Computed values

According to r2SCAN, vacancy-assisted sodium migration in Zr in No. 194 (on Zr's site, paired with a vacancy of Zr) has a m_Na at the TS of 0 μ_B, a relaxation volume ΔV_rel at the transition state of -11.3 Å3 and a nearest sodium-zirconium distance at the transition state of 3.05 angstrom.